At the r2SCAN+rVV10 level, perovskite CaHfO3 ((001) film at +1% biaxial strain, space group P21/m) (remark: not checked against measurements) shows a relative contribution of O orbitals to the VB edge of 0.95, a relative contribution of Hf orbitals to the VB edge of 0.05, a hafnium character of the conduction-band-edge states of 0.84, a calcium character of the conduction-band-edge states of 0.09 and an oxygen character of the conduction-band-edge states of 0.08.
At the LAK on r2SCAN geometries level, an O atom (bonded to 2 Ga and 1 Zn; 3.46 Å from the defect) at interstitial H (charge -1; as H on metal; nearest metals Ga at 1.6 Å, Zn at 2.0 Å, Zn at 2.8 Å, Zn at 2.9 Å and Zn at 3.1 Å) in amorphous Ga-Zn oxide (Ga:Zn = 1:5) (remark: such values missed their lab check; a learned potential made the glass; usually not the lowest form at this charge; includes a lasting rearrangement of the glass) shows a C_Q (e²qQ/h) of ¹⁷O of 5.01 MHz.
According to RPBE//r2SCAN+rVV10, the initially bare (110) surface of rutile TiO2 after exchanging 0.9 oxygen atoms per square nanometer for 2 fluorine atoms apiece (A = 1.15 nm² per surface cell) (remark: a rebuilt layer, which a real surface needn't reach; sensitive to the slab's thickness) has a surface-modification-induced change in vacuum level relative to the electrostatic potential at the slab center of 0.30 eV.
According to r²SCAN, the CTB on (10-11) in zinc (space group P63/mmc) (translated along the interface relative to the ideal geometry) (remark: rough) has a normal displacement across the fault (positive for expansion) of 0.09 Å.
According to harmonic transition-state theory on RPBE//rev-vdW-DF2, OH_ads → H_ads + O_ads on the (111) surface of nickel has a log10 of the forward rate constant in s⁻¹ at 200 °C of 3.9, a log10 of the forward rate constant in s⁻¹ at 300 °C of 5.5, a log10 of the forward rate constant in s⁻¹ at 400 °C of 6.7 and a log₁₀(k_−1/s⁻¹), reverse step, per site with θ = 1 for each reacting adsorbate, T = 300 °C of 3.5.
At the ωB97M-V//r2SCAN+rVV10 level, the reaction Zr* + WF6(g) → [1 W in Zr's place, with 2 F adsorbed]* + ZrF4(g) at a top Zr atom (originally bonded to 6 O) on clean m-ZrO2(-111) (A = 1.33 nm² per surface cell) (remark: not checked against measurements) shows a calculated reaction energy of the conversion reaction of -1.84 eV.
At the harmonic transition-state theory on RPBE//rev-vdW-DF2 level, RhF5* + AlH3F* → RhHF5* + AlH2F* on Rh(111) (remark: a bond is so stretched that an adsorbate may be little more than its pieces; a much lower path may exist; only an estimate, as no saddle converged; further bonds break past the saddle) shows a log₁₀(k_−1/s⁻¹), reverse step, per site with θ = 1 for each reacting adsorbate, T = 300 °C of 1.8.
At the LAK on r2SCAN geometries level, a Zn atom (bonded to 4 O; 2.69 Å from the defect) at interstitial H (charge +1; as a hydroxyl; nearest metals Ga at 2.3 Å, In at 2.6 Å, Ga at 2.6 Å, Zn at 2.7 Å and Ga at 2.9 Å) in glassy InGaZnO4 (remark: such values missed their lab check; a learned potential made the glass; the sign means little, as η is near 1) shows a ⁶⁷Zn NMR quadrupolar coupling parameter C_Q of 21.3 MHz.
At the PBE0-D3(BJ) level, gaseous AlEt3(thf) (thf: tetrahydrofuran) shows a permanent dipole moment of 5.61 D, an E_HOMO of -6.12 eV, a calculated HOMO–LUMO gap of 5.64 eV, a zero-point energy (ZPE) of 821.4 kJ mol⁻¹, a S°(298 K) of 560 J/(mol K) and a calculated harmonic wavenumber of the strongest IR absorption band of 3014 1/cm.
At the rev-vdW-DF2//r2SCAN+rVV10 level, the etch step F(g) → F (on its neighbour Ge), with none of the surface's bonds parted (the first reaction of F• near the Ge-Ge back bond of (*Ge)GeF3; once the site has reacted with 2 F2) on Si0.5Ge0.5(100)-(2×1) with its dimer atoms each bearing one F (A = 1.22 nm² per surface cell) (remark: r2SCAN+rVV10 missed its lab check on barriers; a barrierless path may exist; a lower path may exist; another bond may react more easily; its electronic state is in doubt; one random arrangement of the alloy; semilocal DFT tends to lower or remove radicals' barriers; the etchant has already bound at the start; the saddle may be that of another motion) shows an ETS − EIS of 0.75 eV and a TS energy relative to separated reactants of -3.24 eV.
According to GGA-PBEsol, O interstitial at the asymmetric 86° (8 -9 1 5)/(4 -3 -1 -15) grain boundary in hcp Ru (position 42 in the MLIP stability order of 143 sites (most stable = 1), coverage of 0.97 solute atoms per nm²) (remark: not checked against measurements) has an E_seg relative to the most stable site in bulk Ru (negative if bound) of -1.72 eV.
According to RPBE on r2SCAN geometries, interstitial Au in amorphous Ta50N32O18 (atom relaxed after insertion at the largest voids, unweighted mean over sites) (remark: not checked against measurements; a learned potential made the glass) has a solution energy with bulk gold as the reference state of 1.19 eV.
At the rev-vdW-DF2 level, adsorbed SiCl3CH3 on the Si-terminated (011) facet of IrSi (axes chosen so that b < a < c) shows a C–H bond length in the adsorbate of 1.10 Å, a C–Si bond length in the adsorbate of 1.84 Å and a longest Si-Cl bond length in the adsorbate of 2.07 Å.
At the DD-RSH-CAM level, Cr on Al's site in alpha-AlF3 (space group R-3c) (remark: this method missed its lab check on levels) shows a PL FWHM (300 K, hole capture, initial charge -1) of 1.02 eV.
According to PBE0-D3(BJ), the gas-phase reaction Ga(iBu)3 → Ga(iBu)2 + iBu has an initial-state Ga-C bond length for the ligand that is lost of 1.976 Å, a summed Wiberg-Mayer bond order to the departing ligand of 0.86, a compliance-based force constant of the bond that breaks of 215 N/m, a total Bader charge of the departing ligand in the reactant complex of -0.43 e and an unrelaxed electronic dissociation energy of 341 kJ mol⁻¹.
At the r2SCAN+rVV10 level, wurtzite AlN with Mg on 33.3% of the cation sites and Ta on 16.7% of the cation sites (stress-free, one quasi-random Al24Mg16Ta8N48 cell, uniform polarization reversal through the layered hexagonal structure) shows a mean anion–cation relative displacement of 1.048 Å and an effective anion charge averaged over the switching path of -3.07 e.